Calculated properties

Q: What does r2SCAN+rVV10//rev-vdW-DF2 give for the cleavage of adsorbed TaNCl3 into adsorbed TaCl3 and one N adatom on the N-terminated (10-11) face of epsilon-TaN (remark: the same calculation in rev-vdW-DF2 missed its lab check; the saddle is mainly another motion than the bond's breaking)?
A: The activation barrier from the adsorbed reactant is 1.85 eV.

Task: estimate the rev-vdW-DF2 result for the reaction Ir(hfac)(CO)2* → Ir(CF3C(O)CC(CF3)O)(CO)2* + H* on Ir(211) (hfac: hexafluoroacetylacetonate) (remark: this method missed its lab check).
Answer: activation barrier from the adsorbed reactant 1.58 eV and energy of the transition state relative to the gas-phase reactant -2.62 eV

Q: What does optB88-vdW//rev-vdW-DF2 give for the reaction CHCCHCCCHCO* → CHCCHCCCH* + CO* on Ru(10-11) (remark: the same calculation in rev-vdW-DF2 missed its lab check)?
A: The activation barrier from the adsorbed reactant is 0.96 eV.

Task: estimate the RPBE//rev-vdW-DF2 result for CHNH2* → CNH2* + H* on Mo(111).
Answer: activation barrier from the adsorbed reactant 0.37 eV

Task: estimate the optB88-vdW//rev-vdW-DF2 result for the reaction AlClI3* → AlI3* + Cl* on Al/Ir-terminated IrAl(110) (remark: the same calculation in rev-vdW-DF2 missed its lab check; a bond is so stretched that an adsorbate may be little more than its pieces; the path may rise further; the barrier may be far too high, as the path may not begin at the reactant's lowest pose; only an estimate, as no saddle converged).
Answer: activation barrier from the adsorbed reactant 1.34 eV

Task: estimate the rev-vdW-DF2 result for the decomposition of adsorbed Ni(CH3NC(CH3)NCH2)(Me-amd) to adsorbed Ni(Me-amd) and adsorbed CH3NC(CH3)NCH2 on the Ni/Si-terminated (111) surface of NiSi (Me-amd: N,N'-dimethylacetamidinate) (remark: this method missed its lab check; the barrier may be far too high, as the path may not begin at the reactant's lowest pose).
Answer: activation barrier from the adsorbed reactant 1.06 eV

Q: What does RPBE//rev-vdW-DF2 give for SiCl3F(ads) → SiCl2F(ads) + Cl(ads) on Si-terminated C54-phase TiSi2(111) (remark: the reactant is unbound in this method, so this means little)?
A: The activation barrier from the adsorbed reactant is 0.91 eV.

Q: What does optB88-vdW//rev-vdW-DF2 give for the reaction SiH2OC(CH3)(CHC(CH3)(O))* → SiHOC(CH3)(CHC(CH3)(O))* + H* on Ru/Si-terminated CsCl-type RuSi(110) (remark: the same calculation in rev-vdW-DF2 missed its lab check)?
A: The activation barrier from the adsorbed reactant is 0.48 eV.

Q: What does r2SCAN+rVV10//rev-vdW-DF2 give for the reaction Al(Cp)* → Al* + (Cp)* on Al/Sc-terminated Al3Sc(111) (remark: the same calculation in rev-vdW-DF2 missed its lab check)?
A: The activation barrier from the adsorbed reactant is 0.46 eV and the energy of the transition state relative to the gas-phase reactant is -1.65 eV.

Q: What does r2SCAN+rVV10//rev-vdW-DF2 give for the decomposition of chemisorbed or physisorbed CH3C(CH)NH2 to surface-bound CH3C(CH)NH and H on Al/Ni-terminated NiAl(110) (remark: the same calculation in rev-vdW-DF2 missed its lab check)?
A: The activation barrier from the adsorbed reactant is 0.64 eV.

Task: estimate the rev-vdW-DF2 result for the decomposition of surface-bound SiH2CH2CHCH2 to surface-bound CH2CHCH2 and SiH2 on silicon-terminated CoSi2(111) (remark: this method missed its lab check).
Answer: activation barrier from the adsorbed reactant 0.39 eV

Task: estimate the optB88-vdW//rev-vdW-DF2 result for the dissociation of adsorbed Si2H6 into 2 adsorbed SiH3 on Si-terminated TiSi(210) (b < c < a setting) (remark: the same calculation in rev-vdW-DF2 missed its lab check; an adsorbate has partly split).
Answer: activation barrier from the adsorbed reactant 0.51 eV

Q: What does r2SCAN+rVV10//rev-vdW-DF2 give for the reaction Ru(Me-amd)2(CO)2* → Ru(Me-amd)2(CO)* + CO* on Al-terminated RuAl(100) (Me-amd: N,N'-dimethylacetamidinate) (remark: the same calculation in rev-vdW-DF2 missed its lab check; DFT didn't follow the whole path)?
A: The activation barrier from the adsorbed reactant is 0.84 eV and the energy of the transition state relative to the gas-phase reactant is -1.40 eV.

Task: estimate the RPBE//rev-vdW-DF2 result for the dissociation of adsorbed TiNF2 into adsorbed TiF2 and adsorbed N on the N/Ti-terminated (100) surface of TiN.
Answer: activation barrier from the adsorbed reactant 2.88 eV

Q: What does rev-vdW-DF2 give for the reaction Ni(NO)* → Ni* + NO* on Ni-terminated δ-Ni2Si(100) (axes b < a < c) (remark: this method missed its lab check; an earlier saddle may be higher)?
A: The activation barrier from the adsorbed reactant is 0.39 eV.

Task: estimate the RPBE//rev-vdW-DF2 result for loss of one H from AlH3(N(CH3)3)* to form AlH2(N(CH3)3)* and H* on nickel (111) (remark: it probably has a faster way to split).
Answer: activation barrier from the adsorbed reactant 0.02 eV and energy of the transition state relative to the gas-phase reactant -1.73 eV

Task: estimate the r2SCAN+rVV10//rev-vdW-DF2 result for the surface reaction CH3C(CH)CH3(ads) → CH3C(C)CH3(ads) + H(ads) on the Mo/N-terminated (001) plane of β-Mo2N (remark: the same calculation in rev-vdW-DF2 missed its lab check).
Answer: activation barrier from the adsorbed reactant 0.22 eV

Task: estimate the r2SCAN+rVV10//rev-vdW-DF2 result for Co(PF3)* → Co* + PF3* on the Al/Co-terminated (110) surface of CoAl (remark: the same calculation in rev-vdW-DF2 missed its lab check; the energy of spin polarization is rev-vdW-DF2's; the saddle has no imaginary mode on a rigid slab; may be too high, as its change with spin is borrowed; an earlier saddle may be higher; the saddle is mainly another motion than the bond's breaking; the slab's lower magnetic state isn't used; the top lies below the separated reactants or products).
Answer: activation barrier from the adsorbed reactant -0.01 eV

Q: What does RPBE//rev-vdW-DF2 give for Si2H6* → SiH3SiH2* + H* on Cu(111) (remark: an adsorbate has partly split; it probably has a faster way to split)?
A: The activation barrier from the adsorbed reactant is 0.16 eV.

Q: What does RPBE//rev-vdW-DF2 give for the dissociation of cyclo[CH(SiI)CHCHCHCH]* into cyclo[CH(Si)CHCHCHCH]* and I* on Sc/Si-terminated ScSi(010) (c < a < b setting) (remark: the path may rise further; a lower path, on which other bonds change too, may exist; the barrier may be far too high, as the path may not begin at the reactant's lowest pose; only an estimate, as no saddle converged)?
A: The activation barrier from the adsorbed reactant is 1.43 eV.

Q: What does r2SCAN+rVV10//rev-vdW-DF2 give for *C2H5 → *C2H4 + *H on t-WSi2(112) (tetragonal phase, Si-terminated) (remark: the same calculation in rev-vdW-DF2 missed its lab check)?
A: The activation barrier from the adsorbed reactant is 1.99 eV.

Q: What does rev-vdW-DF2 give for SiHCH3(ads) → SiCH3(ads) + H(ads) on Si-terminated IrSi(011) (axes b < a < c) (remark: this method missed its lab check; the saddle has no imaginary mode on a rigid slab)?
A: The activation barrier from the adsorbed reactant is 0.45 eV.

Task: estimate the rev-vdW-DF2 result for the dissociation of CHC* into CH* and C* on Si-terminated RhSi(011) (MnP structure, lattice parameters b < a < c) (remark: this method missed its lab check).
Answer: activation barrier from the adsorbed reactant 2.68 eV

Task: estimate the optB88-vdW//rev-vdW-DF2 result for the reaction Rh(CH3C(O)CHC(CH2)O)(acac)* → Rh(acac)* + CH3C(O)CHC(CH2)O* on Rh(111) precovered with 2.5 I per nm² (1.57 nm² cell, acac: acetylacetonate) (remark: the same calculation in rev-vdW-DF2 missed its lab check on clean surfaces' barriers; DFT didn't follow the whole path).
Answer: activation barrier from the adsorbed reactant 1.39 eV and reverse activation barrier from the separately adsorbed products 0.89 eV

Task: estimate the RPBE//rev-vdW-DF2 result for splitting of chemisorbed AlBr2Cl into adsorbed AlBr2 and a chlorine adatom on Al-terminated Al3Ti(110).
Answer: activation barrier from the adsorbed reactant 0.19 eV and energy of the transition state relative to the gas-phase reactant -1.06 eV

Task: estimate the rev-vdW-DF2 result for the reaction SiHCH3* → CH3* + SiH* on Co(0001) (remark: this method missed its lab check).
Answer: activation barrier from the adsorbed reactant 1.11 eV

Task: estimate the r2SCAN+rVV10//rev-vdW-DF2 result for the reaction cyclo[C(CH2)CHCHCHCH]* → cyclo[C(CH2)CCHCHCH]* + H* on Si-terminated PtSi(011) (axes b < a < c) (remark: the same calculation in rev-vdW-DF2 missed its lab check; only an estimate, as no saddle converged).
Answer: activation barrier from the adsorbed reactant 1.71 eV and energy of the transition state relative to the gas-phase reactant -1.58 eV

Task: estimate the RPBE//rev-vdW-DF2 result for cyclo[CH(SiCl)CHCHCHCH]* → cyclo[CH(Si)CHCHCHCH]* + Cl* on Co/Si-terminated CoSi(100) (remark: the saddle has no imaginary mode on a rigid slab; the saddle is mainly another motion than the bond's breaking).
Answer: activation barrier from the adsorbed reactant 0.44 eV

Q: What does optB88-vdW//rev-vdW-DF2 give for the reaction H2* → 2 H* on Si-terminated tetragonal MoSi2(112) precovered with 3.2 CH per nm² (slab cell with a surface area of 1.24 nm²) (remark: the same calculation in rev-vdW-DF2 missed its lab check on clean surfaces' barriers; the surface itself rearranges)?
A: The activation barrier from the adsorbed reactant is 0.62 eV, the reverse activation barrier from the separately adsorbed products is 1.94 eV and the energy of the transition state relative to the gas-phase reactant is 0.52 eV.

Q: What does optB88-vdW//rev-vdW-DF2 give for the decomposition of surface-bound Al(N(CH3)2)I to adsorbed Al(N(CH3)2) and an adsorbed iodine atom on the aluminum-terminated (110) face of γ-TiAl (remark: the same calculation in rev-vdW-DF2 missed its lab check; the saddle has no imaginary mode on a rigid slab; the top lies below the separated reactants or products)?
A: The activation barrier from the adsorbed reactant is 0.72 eV.

Task: estimate the rev-vdW-DF2 result for loss of a C atom from CNH2* to the Si-terminated Mo3Si(110) surface, leaving NH2* + C* (remark: this method missed its lab check).
Answer: activation barrier from the adsorbed reactant 1.26 eV

Task: estimate the optB88-vdW//rev-vdW-DF2 result for the surface reaction Cu(P(CH3)3)(ads) → Cu(ads) + P(CH3)3(ads) on θ-CuAl2(001), Al-terminated (remark: the same calculation in rev-vdW-DF2 missed its lab check).
Answer: activation barrier from the adsorbed reactant 0.74 eV